[WO$_2$(C$_9$H$_6$NO)(OH)(H$_2$O)] (solvent: water), octahedral, singlet, ligand bound by 1 phenolic O and 1 ring N; ligand, in any protonation state: 8-hydroxyquinolinate; B3LYP-D4/C-PCM with 12 explicit outer waters; mean bond length from W to the ligand's phenolic O 2.031 Å; avg. d(W–N_ring) 2.325 angstrom; average W–O(oxo) bond length 1.748 angstrom; mean W–O(hydroxido) bond length 1.885 angstrom; average tungsten–water bond length 2.306 angstrom; no. of H-bonds donated to outer H₂O 3